Compound  Case  Method  Remark  Segregation energy from the ninth atomic layer to the second atomic layer (negative if favourable) [eV]
H-saturated Si(001)-(2×1) with in-plane strain εxx = εyy = −3.0%  neutral N atom on Si's site, 2.22 nm² cell  r²SCAN+rVV10  this method missed its lab check; includes a rearrangement of the surface; the dopant has lost some of that site's bonds  -0.68